* cancrinite-type AlPO4 at 8 bar and 380 K: PBE-D3(BJ) excess energy over the quartz structure 10.4 kJ/mol per T